Computed values

HSE06 gives Cu on Ge's site in zinc-blende GeSi in F-43m a d_min(Cu–Si), q = 0 of 2.27 Å and a Cu displacement from the ideal lattice site, charge state 0 of 0.10 Å.